DFT results

CsNiI3 [P63/mmc] by r²SCAN+U+rVV10 -> largest local spin moment inside an integration sphere 1.54 μ_B, energy of the most stable non-altermagnetic spin configuration with respect to the most stable altermagnetic one -3.5 meV per magnetic atom
BaFeP [P4/nmm] by r²SCAN+rVV10 -> largest local spin moment inside an integration sphere 2.46 μ_B
RbNiThS3 [Cmcm] by r²SCAN+rVV10 -> largest local spin moment inside an integration sphere 0.84 μ_B
Sr2Ti2O5 [C2/m] by r²SCAN+U -> largest local spin moment inside an integration sphere 0.49 μ_B
AuCrSnS3 [Cmcm] by r2SCAN meta-GGA -> largest local spin moment inside an integration sphere 2.78 μ_B, energy of the most stable non-altermagnetic spin configuration with respect to the most stable altermagnetic one -3.5 meV per magnetic atom
Y2MgVO6 [C2/m] by r²SCAN+U -> largest local spin moment inside an integration sphere 0.78 μ_B
NpICl3 [P21/m] by r²SCAN+rVV10 -> largest local spin moment inside an integration sphere 2.89 μ_B
beta-Cu2P2O7 by r2SCAN meta-GGA -> largest local spin moment inside an integration sphere 0.71 μ_B
Cs2CuCdCl6 [I4/mmm] by r²SCAN+U+rVV10 -> largest local spin moment inside an integration sphere 0.57 μ_B
MgTiCu4 [P4/mmm] by r2SCAN meta-GGA -> largest local spin moment inside an integration sphere 0.39 μ_B
Sc4PdIn3 [P4/mmm] by r2SCAN meta-GGA -> largest local spin moment inside an integration sphere 0.36 μ_B
TlNiAsO4 [R-3] by r²SCAN+U -> largest local spin moment inside an integration sphere 1.71 μ_B